1. BiRb2OF5 (I4mm, #107): LDA volume 18 Å³/atom